Computed values

Compound	Symmetry	Case	Functional	Remark	Result
HfFeCo3Ni3	P4mm	-	PET-OMat-S (machine-learned potential)	-	isotropic shear modulus μ (Hill approximation) 79.06 GPa; VRH-averaged elastic modulus E 205.8 GPa; elastic stiffness constant C11 243.1 GPa; elastic stiffness constant C12 130.5 GPa; elastic stiffness constant C13 145.6 GPa; elastic stiffness constant C33 228.4 GPa
KBiZr2O6	C2/m	+0.75% biaxial strain in the (010) plane	PBE	-	cell parameter a 11.98 angstrom; unit cell dimension b 5.764 angstrom; unit cell dimension c 5.985 angstrom; theoretical density 4.625 g cm⁻³; average distance from each atom to its closest neighbor 2.117 angstrom; shortest O–X distance (X in the first shell) 1.911 angstrom
wurtzite cadmium selenide	-	+3% uniaxial strain along [11-20], other dimensions held	PBE	-	min. optical phonon freq. at Γ (imag. as negative) 32.30 1/cm
In2Ga3N5	R3m	-	PBEsol	-	min. optical phonon freq. at Γ (imag. as negative) 57.69 1/cm
GeSn5N8	Pm	-	r²SCAN	doubtful	hole effective mass (harmonic mean over directions) 2.668 m0
SnSiGe2	P3m1	-	PBEsol	-	volume per atom 24.9 Å³/atom
CsPt2S3	R-3m	-	LAK	-	formation enthalpy -0.92 eV/atom
NaLiClBr	R3m	-2.25% uniaxial strain along [0001]	LDA (VWN)	doubtful	hole effective mass (harmonic mean over directions) 1.020 m0